Computed values

an O vacancy near the interface of HfO2/SiO2 on Si(110), 0.3 Å into the amorphous SiO2 from interface 1, the upper (110) face of Si against SiO2, total charge 0, reaction: Si-Si + H2 → Si-H + H-Si / r²SCAN (remark: one path at one site in one model; only H's modes are counted; not checked against measurements) / zero-point correction to the forward barrier (with hydrogen): 0.028 eV / zero-point correction to the forward barrier (with deuterium): 0.020 eV / zero-point correction to the reverse barrier (with hydrogen): -0.062 eV / zero-point correction to the reverse barrier (with deuterium): -0.044 eV / zero-point correction to the reaction energy (with hydrogen): 0.091 eV / zero-point correction to the reaction energy (with deuterium): 0.064 eV
unsaturated bond on a C atom bonded to three Si atoms, close to the interface of SiO2 on 4H-SiC(11-20), 0.8 Å into the 4H-SiC from interface 2, total charge 0, reaction: C• + H2 → C-H + H / r²SCAN (remark: one path at one site in one model; only H's modes are counted; the same calculation in HSE06 missed its lab check) / zero-point correction to the forward barrier (with hydrogen): -0.072 eV / zero-point correction to the forward barrier (with deuterium): -0.051 eV / zero-point correction to the reverse barrier (with hydrogen): -0.058 eV / zero-point correction to the reverse barrier (with deuterium): -0.041 eV / zero-point correction to the reaction energy (with hydrogen): -0.015 eV / zero-point correction to the reaction energy (with deuterium): -0.011 eV
an O vacancy near the interface of amorphous Al2O3 on amorphous InGa3Zn2O8, 5.1 Å into the amorphous Al2O3 from interface 2, total charge 0, reaction: the O vacancy + H2 → 2 H on its cations / r²SCAN (remark: one path at one site in one model; the reactants have a lower arrangement; only H's modes are counted; not checked against measurements) / zero-point correction to the forward barrier (with hydrogen): -0.054 eV / zero-point correction to the forward barrier (with deuterium): -0.039 eV / zero-point correction to the reverse barrier (with hydrogen): -0.077 eV / zero-point correction to the reverse barrier (with deuterium): -0.055 eV / zero-point correction to the reaction energy (with hydrogen): 0.023 eV / zero-point correction to the reaction energy (with deuterium): 0.016 eV
near-interfacial V_O in an amorphous HfO2/InGa3Zn2O8 bilayer, both layers amorphous, 2.0 Å into the amorphous HfO2 from interface 1, total charge 0, reaction: the O vacancy + H2 → 2 H on its cations / r²SCAN (remark: one path at one site in one model; only H's modes are counted, with one too many at the saddle; not checked against measurements) / zero-point correction to the forward barrier (with hydrogen): -0.129 eV / zero-point correction to the forward barrier (with deuterium): -0.091 eV / zero-point correction to the reverse barrier (with hydrogen): -0.095 eV / zero-point correction to the reverse barrier (with deuterium): -0.067 eV / zero-point correction to the reaction energy (with hydrogen): -0.034 eV / zero-point correction to the reaction energy (with deuterium): -0.024 eV